First-principles data

formula	system	functional	remark	result
amorphous Al2O3 on an amorphous InGaZnO4 substrate	In atom (bonded to 4 O at 2.12 to 2.16 Å and 1 S at 2.55 Å; bonded to the added S; 0.7 Å into the amorphous Al2O3 from the interface) at an O vacancy with added S (charge 0; 1.6 Å into the amorphous InGaZnO4 from the interface) in a stack	r2SCAN ΔSCF on HSE06 geometries	atoms' shifts narrowly missed their lab check; one small model of the interface; the band offset between the layers probably has the wrong sign	In 3d binding energy shift relative to the average inside the defect-free amorphous InGaZnO4 0.14 eV
NH2/NH-terminated β-Si3N4(0001) (6.0 NH2 nm⁻², 6.0 NH nm⁻²)	band of the bend of NH bonded to two Si (3 modes per cell) at the reacting site before the step N-H* + HfCl4 → N-HfCl3* + HCl, cell area 1.5 nm²	r2SCAN+rVV10	such values missed their lab check in r2SCAN+rVV10	ω_harm (intensity-weighted mean) 1214 1/cm; harmonic band position after H → D exchange 1024 1/cm